DFT results

O interstitial near the interface of a-Al2O3 and the (-201) face of β-phase Ga2O3, 0.7 Å into the β-Ga2O3 from interface 1, bonded to 3 Ga at charge +1, bonded to 3 Ga at charge -2 / TASK (remark: one site in one model; the defect moves or rebonds away from this site; not converged with the cell's size; its depth differs with its charge; the same calculation in HSE06 missed its lab check) / (0/-2) charge-state transition level above the valence-band edge of β-Ga2O3: 2.36 eV